Calculated properties

amorphous form of Ga₂O₃, Ga atom (bonded to 5 O; 3.34 Å from the defect) at an O vacancy holding one H (charge +1; as H on metal; the missing O was bonded to 3 Ga; nearest metals Ga at 1.7 Å, Ga at 1.9 Å, Ga at 2.1 Å, Ga at 3.3 Å and Ga at 3.4 Å) / r2SCAN meta-GGA (remark: such values missed their lab check; a learned potential made the glass) / gallium-71 quadrupolar coupling C_Q: 13.3 MHz / EFG asymmetry parameter η: 0.32
amorphous form of InGaZnO₄, Ga atom (bonded to 6 O; to 5 O without the defect; 3.92 Å from the defect) at interstitial H (charge -1; as H on metal; nearest metals Ga at 1.7 Å, Zn at 1.7 Å, Ga at 3.0 Å, In at 3.3 Å and Ga at 3.4 Å) / LAK on r²SCAN geometries (remark: such values missed their lab check; a learned potential made the glass; the structure isn't a minimum in HSE06; usually not the lowest form at this charge) / gallium-71 quadrupolar coupling C_Q: -17.9 MHz